Simulation summary

compound & symmetry & system & functional & result \\
\hline
Cd$_{4}$Hg$_{2}$STe$_{5}$ & P3m1 & - & r2SCAN meta-GGA & length of lattice vector a 4.570 Å; cell parameter along the c axis 22.34 Å; D$_{calc}$ 6.251 g/cc; nearest-neighbor distance averaged over all atoms 2.767 Å; shortest bond length from S to its first coordination sphere 2.540 Å; longest S–X distance (X = first-shell neighbor) 2.709 Å \\
Ca6PtAg & Amm2 & +2.25% uniaxial strain along [010] & r2SCAN meta-GGA & length of lattice vector a 9.500 Å; lattice constant b 4.262 Å; cell parameter along the c axis 12.86 Å; D$_{calc}$ 3.466 g/cc; nearest-neighbor distance averaged over all atoms 3.074 Å; shortest bond length from Ag to its first coordination sphere 3.141 Å \\